Compound	Symmetry	Theory	Result
Sc3GeSe2	Immm, No. 71	r2SCAN meta-GGA	mean on site force constant (Sc) 103 N/m; mean on site force constant (Ge) 155 N/m; mean on site force constant (Se) 116 N/m
Sn2Cr7Ga2Zn2Ba2O22	P-3m1, No. 164	r2SCAN+U	mean on site force constant (Ba) 81 N/m; mean on site force constant (Zn) 163 N/m; mean on site force constant (Ga) 365 N/m; mean on site force constant (Cr) 390 N/m; mean on site force constant (Sn) 376 N/m; mean on site force constant (O) 224 N/m
SrB2O4	P2_1/c, No. 14	r2SCAN meta-GGA	mean on site force constant (Sr) 126 N/m; mean on site force constant (B) 505 N/m; mean on site force constant (O) 364 N/m
LaVP2O8	C2, No. 5	r2SCAN+U	mean on site force constant (La) 158 N/m; mean on site force constant (V) 344 N/m; mean on site force constant (P) 995 N/m; mean on site force constant (O) 339 N/m
TiAlCa2Si2O9F	P1, No. 1	r2SCAN meta-GGA	mean on site force constant (Ca) 135 N/m; mean on site force constant (Al) 320 N/m; mean on site force constant (Ti) 459 N/m; mean on site force constant (Si) 713 N/m; mean on site force constant (O) 297 N/m; mean on site force constant (F) 161 N/m
Ni5O8	C2/m, No. 12	r2SCAN+U	mean on site force constant (Ni) 430 N/m; mean on site force constant (O) 262 N/m
CuFe2Ge2	Pmma, No. 51	r2SCAN meta-GGA	mean on site force constant (Fe) 171 N/m; mean on site force constant (Cu) 98 N/m; mean on site force constant (Ge) 131 N/m
NaFe3(SO4)2(OH)6	C2	r2SCAN+U	mean on site force constant (Na) 15 N/m; mean on site force constant (Fe) 273 N/m; mean on site force constant (H) 263 N/m; mean on site force constant (S) 1211 N/m; mean on site force constant (O) 374 N/m
CoPt2O6	P-31m	r2SCAN+U	mean on site force constant (Co) 142 N/m; mean on site force constant (Pt) 670 N/m; mean on site force constant (O) 236 N/m
Sr6Ge5N2	Pmmn, No. 59	r2SCAN meta-GGA	mean on site force constant (Sr) 79 N/m; mean on site force constant (Ge) 119 N/m; mean on site force constant (N) 140 N/m
BeZnSe2	Pna2_1, No. 33	r2SCAN meta-GGA	mean on site force constant (Zn) 105 N/m; mean on site force constant (Be) 115 N/m; mean on site force constant (Se) 154 N/m
SrInF5	C2/c	r2SCAN meta-GGA	mean on site force constant (Sr) 116 N/m; mean on site force constant (In) 282 N/m; mean on site force constant (F) 106 N/m
SnCaBa	Pnma, No. 62	r2SCAN meta-GGA	mean on site force constant (Ba) 41 N/m; mean on site force constant (Ca) 55 N/m; mean on site force constant (Sn) 58 N/m
Sc2S3	P-3m1	r2SCAN+rVV10	mean on site force constant (Sc) 148 N/m; mean on site force constant (S) 124 N/m
LaAlTe3	C2/m	r2SCAN+rVV10	mean on site force constant (La) 84 N/m; mean on site force constant (Al) 128 N/m; mean on site force constant (Te) 94 N/m
Mn5Si3-type Zr5Si3	P6_3/mcm, No. 193	r2SCAN meta-GGA	mean on site force constant (Zr) 173 N/m; mean on site force constant (Si) 146 N/m
Ba2FeTaO6	Fm-3m	r2SCAN+U	mean on site force constant (Ba) 125 N/m; mean on site force constant (Fe) 191 N/m; mean on site force constant (Ta) 455 N/m; mean on site force constant (O) 170 N/m
AgYCaTe3	Pnma, No. 62	r2SCAN+rVV10	mean on site force constant (Ag) 54 N/m; mean on site force constant (Ca) 47 N/m; mean on site force constant (Y) 102 N/m; mean on site force constant (Te) 85 N/m
CaSr2Te3	Immm, No. 71	r2SCAN+rVV10	mean on site force constant (Sr) 69 N/m; mean on site force constant (Ca) 53 N/m; mean on site force constant (Te) 69 N/m
GaIn2BiS6	P2_1/m, No. 11	r2SCAN+rVV10	mean on site force constant (Bi) 114 N/m; mean on site force constant (In) 128 N/m; mean on site force constant (Ga) 175 N/m; mean on site force constant (S) 120 N/m
Ti2V4O9	P-3c1	r2SCAN+U	mean on site force constant (Ti) 306 N/m; mean on site force constant (V) 274 N/m; mean on site force constant (O) 202 N/m
ilmenite-type MnMgO3	-	r2SCAN+U	mean on site force constant (Mg) 171 N/m; mean on site force constant (Mn) 483 N/m; mean on site force constant (O) 244 N/m
hexagonal SnFe3	-	r2SCAN meta-GGA	mean on site force constant (Fe) 117 N/m; mean on site force constant (Sn) 157 N/m
Rb3Se2S	P-62m, No. 189	r2SCAN+rVV10	mean on site force constant (Rb) 33 N/m; mean on site force constant (Se) 79 N/m; mean on site force constant (S) 96 N/m